Simulation summary

[r²SCAN+rVV10 with HSE06 band edges] film of hexagonal Zr(0001) on cubic Ca3BiN(110) (remark: this method failed a lab check: a barrier's change between two metals on one substrate): Schottky barrier height for holes = 0.45 eV
[HSE06 with spin–orbit coupling] SrY2Si2S8 [Cc], holes (remark: The holes are so heavy that they may hop rather than move in bands, which the calculation assumes): Seebeck coefficient (1e+21 cm⁻³ doping, 300 K) = 101 uV/K
[r²SCAN] trigonal F6NaTe [P312, No. 149]: theoretical Eg (direct) = 0.83 eV, theoretical band-gap energy (incl. SOC) = 0.61 eV
[r²SCAN with spin–orbit coupling] monoclinic Cr5Mn [C2/m, No. 12]: magnetocrystalline anisotropy coefficient = 0.040 MJ/m³, MCA energy = 0.0033 meV per magnetic atom
[r²SCAN] amorphous Sc0.7Al0.3O1.5 on Si (remark: a learned potential made the glass; this method failed its lab check): insulator density = 3.483 g/cm³, electronic dielectric constant of the gate insulator = 3.746
[r²SCAN+rVV10] tetragonal Au2Cs3I7 [I4/mmm, No. 139], gold-197 Mössbauer spectra: Au Mössbauer ΔEQ = -0.21 mm/s
[r²SCAN with HSE06 band edges] 3C-CSi [F-43m, No. 216], Nb_Si defect, at the chemical potential limit most favorable to the defect (remark: further charges may be stable): E_form (EF at midgap) = 2.88 eV
[r²SCAN] tetragonal IrLa2Pd3Si4 [P-4m2, No. 115], iridium-193 Mössbauer spectra: Ir Mössbauer ΔEQ = -1.85 mm/s, EFG Vzz (Ir) = -12.0 ×10²¹ V/m², η of the EFG at Ir = 0.00
[r²SCAN] Ce3PdPt2Sn3 [P-62m]: EFG Vzz (Pd) = 1.16 ×10²¹ V/m², magnitude of e²qQ/h at the Pd site = 18.5 MHz, highest ν_NQR(Pd) = 5.54 MHz, EFG Vzz (Pt) = 38.2 ×10²¹ V/m², η of the EFG at Pt = 0.00
[r²SCAN+rVV10] Bi(0001) on a Si3N4(10−10) (α-silicon nitride structure) substrate (remark: this method failed its lab check): work of separation = 0.44 J/m^2, min(W_sep, 2γ_metal) = 0.44 J/m^2
[r²SCAN with spin–orbit coupling] AgTeSe3 [C2/m], electrons (remark: The undoped crystal's own electrons and holes change the coefficient by 10 μV/K or more up to 10²⁰ per cm³ at 300 K, up to 10²⁰ at 600 K and up to 10²⁰ at 900 K, and the second set's often at heavier doping and lower temperature too. Those values hang on the overlap, and on giving electrons and holes the same relaxation time. r2SCAN can close a real gap. HSE06 gives these bands a gap of 0.16 eV): highest power factor normalised by the relaxation time at 900 K = 17 ×10¹⁰ W/(m K² s)
[r²SCAN] orthorhombic Pd2PtSr2 [Immm, No. 71]: EFG Vzz (Pt) = 19.2 ×10²¹ V/m², η of the EFG at Pt = 0.71
[HSE06 with spin–orbit coupling] rhombohedral InSbTe2 [R3m, No. 160], holes in the valence band: Seebeck coefficient (1e+18 cm⁻³ doping, 900 K) = 4 uV/K
[HSE06 with spin–orbit coupling] Cu3GaAl2Se6 [C2], holes: highest power factor normalised by the relaxation time at 600 K = 32 ×10¹⁰ W/(m K² s), highest power factor normalised by the relaxation time at 900 K = 54 ×10¹⁰ W/(m K² s)
[r²SCAN+rVV10] Nd3Au3Sb4 [I-43d]: EFG Vzz (Au) = -0.62 ×10²¹ V/m², η of the EFG at Au = 0.00, magnitude of e²qQ/h at the Au site = 8.17 MHz, highest ν_NQR(Au) = 4.09 MHz
[r²SCAN] hexagonal AcIrZn [P63/mmc, No. 194], iridium-193 Mössbauer spectra: Ir Mössbauer ΔEQ = 2.99 mm/s, EFG Vzz (Ir) = 19.4 ×10²¹ V/m², η of the EFG at Ir = 0.00
[r²SCAN with HSE06 band edges] pyrochlore Lu2O7Sn2, Sn_i defect, at the chemical potential limit most favorable to the defect (remark: further charges may be stable): E_form at the VBM (q = +3) = -2.40 eV, E_form at the VBM (q = +2) = -0.31 eV
[r²SCAN with spin–orbit coupling] orthorhombic B3MnV [Cmcm, No. 63]: μ_orb of Mn (spins ∥ c) = 0.014 Bohr magnetons, m_orb(Mn) for M ∥ a = 0.016 Bohr magnetons
[r²SCAN] PrPt [Cmcm]: EFG Vzz (Pt) = 14.6 ×10²¹ V/m², η of the EFG at Pt = 0.81
[r²SCAN] orthorhombic Al8O14Si [Pmc21, No. 26]: maximum Pockels coefficient r_max = 0.18 pm/V, max. electro-optic FOM (n³r) = 0.78 pm/V
[HSE06] triclinic Hg2P2O7·2H2O [P-1, No. 2], V_H defect, 2i site at (0.42, 0.96, 0.25): charge-state transition level (0/-) referenced to the VBM = 1.18 eV, charge-state transition level (0/-) under the CBM = 2.59 eV
[r²SCAN with HSE06 band edges] MgB2C2 [Cmce], interstitial B, in the growth that favours it most (remark: further charges may be stable): E_form at the VBM (q = -3) = 8.51 eV
[r²SCAN] Ru3Sr–a-SiO2 interface (remark: a learned potential made the glass; the effective work function missed its lab check): unrelaxed Wad = 1.739 J/m^2
[r²SCAN] rhombohedral AlLaO3 [R-3c, No. 167], (Mg_Al–N_O) defect complex (remark: Mg_Al–N_O(+1) is lower with its parts further apart): charge-state transition level (2+/+) referenced to the VBM = 0.57 eV, charge-state transition level (+/-) referenced to the VBM = 0.74 eV
[r²SCAN with spin–orbit coupling] trigonal Cl6InScV [P-31c, No. 163]: magnetocrystalline anisotropy coefficient = -0.0087 MJ/m³
[r²SCAN with spin–orbit coupling] hexagonal Al9LaMn2 [P6/mmm, No. 191]: μ_orb of Mn (spins ∥ c) = 0.016 Bohr magnetons, m_orb(Mn) for M ∥ a = 0.018 Bohr magnetons
[r²SCAN with spin–orbit coupling] MoNi4Pt3 [Immm]: m_orb(Mo) for M ∥ a = 0.018 Bohr magnetons, Mo orbital moment for magnetization along the b axis = 0.041 Bohr magnetons
[r²SCAN with spin–orbit coupling] orthorhombic Co5Sc12Te [Immm, No. 71]: magnetocrystalline anisotropy coefficient = 0.0005 MJ/m³, MCA energy = 0.0012 meV per magnetic atom
[r²SCAN with HSE06 band edges] ζ-Nb2O5, V_Nb defect: charge-state transition level (0/-) referenced to the VBM = 1.46 eV
[r²SCAN+U] rhombohedral F6MnPd [R-3, No. 148]: maximum spin moment within an atomic sphere = 2.55 Bohr magnetons
[r²SCAN with spin–orbit coupling] tetragonal FeMgPd14 [P4/mmm, No. 123]: μ_orb of Fe (spins ∥ c) = 0.056 Bohr magnetons, m_orb(Fe) for M ∥ a = 0.062 Bohr magnetons
[r²SCAN+rVV10] R3m BaTiO3(11-20) on I-42d ZnCN2(110): interface dipole potential step ΔV = -1.62 eV